Simulation summary

At the DFT (r2SCAN) level, Ba2 Sb2 Te5 [P21/c, #14] shows an average volume per atom of 38.3 A^3/atom.
At the DFT (r2SCAN) level, Ca1 O6 Y2 Zr1 [R3, #146] shows an average volume per atom of 14.0 A^3/atom.
At the DFT (r2SCAN) level, Nd1 O6 Rb1 Ta2 [P-1, #2] shows an average volume per atom of 16.4 A^3/atom.
According to r²SCAN+rVV10, Co5SiP2 [Amm2] has an average volume per atom of 11.8 A^3/atom.